Simulation summary

At the optB88-vdW level, TiIrPtCo (Pmmm, orthorhombic) shows an E_f of -0.68 eV per atom. According to TPSS, Cs2ZnH4 (I4/mmm) has an E_f of -0.10 eV per atom. According to r2SCAN, ordered Hf0.25Ti0.75N (Pmmm, orthorhombic) has an E_f of -1.91 eV per atom. According to PET-MAD-S 1.6 (machine-learned potential), SnGe8C3 (Pmm2, orthorhombic) has an E_f of 0.76 eV per atom. According to HSE06, Sn2PbSi5 (P-42m, tetragonal) has an E_f of 0.23 eV per atom. According to OFR2, chalcopyrite BeGeAs2 has an E_f of -0.21 eV per atom. At the RPA@r2SCAN level, ordered Zr0.5Ti0.5B2 (Immm, orthorhombic) shows an E_f of -1.02 eV per atom. At the r2SCAN level, Cs2Na2TiTe4 (C222) shows an E_f of -1.15 eV per atom. According to mBEEF, CaFeMnGe2 (I-4m2) (remark: doubtful: it includes the strain energy of another functional's geometry) has an E_f of -0.34 eV per atom. According to rSCAN, LiTiRhSi (F-43m) has an E_f of -0.84 eV per atom. At the LDA level, LuAlBr4Cl2 (C2) (remark: doubtful: it includes the strain energy of another functional's geometry) shows an E_f of -1.87 eV per atom. According to HSE06, Ag2Na3H5 (C2/m, monoclinic) has an E_f of 0.11 eV per atom. According to SCAN, ZrCuGaAl (Pmmm) (remark: doubtful: it includes the strain energy of another functional's geometry) has an E_f of -0.51 eV per atom. According to r2SCAN, V2ZnN (P63/mmc, hexagonal) has an E_f of -0.75 eV per atom. According to LDA, MgZrO3 (R-3c, rhombohedral) (remark: doubtful: it includes the strain energy of another functional's geometry) has an E_f of -3.38 eV per atom. At the rev-vdW-DF2 level, SrZrPd2 (P4/mmm) shows an E_f of -0.58 eV per atom.